{"formula": "α-cristobalite SiO2(101) slab bearing 4.9 single silanols (≡Si-OH) per square nanometer of surface", "case": "band of the O-H stretch of weakly hydrogen-bonded OH bonded to Si (the lower in wavenumber of 2 such; one mode per cell) at the reacting site after the step O-H* + HfCp2Me2 → O-Hf(C5H5)2Me* + CH4, 1.6 nm² cell", "xc": "r2SCAN+rVV10", "remark": "not checked against measurements; the product may have lower forms", "infrared intensity (per cell, field normal to the surface) [km/mol]": 170}